Calculated properties

Task: estimate the r2SCAN+rVV10 result for Mg,Nb co-doped antipolar orthorhombic Pbca Hf$_{0.5}$Zr$_{0.5}$O$_2$ with 6.25% Mg and 12.5% Nb on the cation sites (no applied stress, one SQS realization with cell contents Hf$_{13}$Zr$_{13}$Nb$_4$Mg$_2$O$_{64}$).
Answer: effective coordination number (ECN) of Nb 6.5, average bond length of Nb 2.043 Å, effective coordination number (ECN) of Hf 6.8, average bond length of Hf 2.130 Å, effective coordination number (ECN) of Zr 6.7 and average bond length of Zr 2.141 Å